DFT results

compound; theory; temperature derivative of the energy gap near 300 K at constant lattice parameters, from r2SCAN lattice dynamics [meV/K]
spinel MgIn2Se4; r2SCAN; -0.447